[HSE06 hybrid DFT] Na4Ag3AuTe2Se2 (space group Fmm2) (remark: doubtful: it includes the strain energy of another functional's geometry): ΔE_mix vs. P4mm Na₂Ag₂TeSe and P4mm Na₂Au₂TeSe = -3.400 meV/atom